Simulation summary

optB88-vdW//rev-vdW-DF2 run on SiH₃N(CH₃)₂* → SiH₂N(CH₃)₂* + H* on the Si-terminated tetragonal MoSi₂(112) surface with 8.1 CO/nm² preadsorbed, in-plane cell area 1.24 nm² (remark: the same calculation in rev-vdW-DF2 missed its lab check on clean surfaces' barriers; the layer has a lower arrangement that the search missed; the surface itself rearranges; counts from the reactant's rearranged layer; the top may be too high, as its layer is in a higher form than the reactant's; may include a further rebuilding of the surface; only an estimate, as no saddle converged; it binds differently on the clean surface) finished: ΔE_a,app (covered − clean), with gas-phase reference states = 1.29 eV